First-principles data

compound; case; functional; remark; ΔE‡ relative to the separated reactants [eV]; activation energy E_a referenced to the adsorbed state [eV]
amorphous Si3N4 surface with 4.3 NH2 nm⁻² and 4.3 NH nm⁻²; "reaction N-[C3H7Cl2Si]* + HfCl4 → N-HfCl3* + [C3H7Cl2Si]Cl at a full inhibitor layer of trichloro(propyl)silane (bound by Si(nPr)Cl3 + H* → SiC3H7Cl2* + HCl; 2.6 per nm²), 1.16 nm² cell"; r²SCAN+rVV10; "not checked against measurements; a higher saddle may lie on the way; its edge-sharing tetrahedra may be unusually reactive; one patch of a glass that a learned potential made; the slab has a lower form"; 2.34; 3.00